DFT results

Crystal, Symmetry, Functional, Remark, Formation energy referenced to the R3̄m phases of Sr₃Zr₂Nb₂O₁₂ and Ba₃Zr₂Nb₂O₁₂ [meV/atom]
Ba₂SrZr₂Nb₂O₁₂, "R3̄m, no. 166", PBE, doubtful: it includes the strain energy of another functional's geometry, -2.009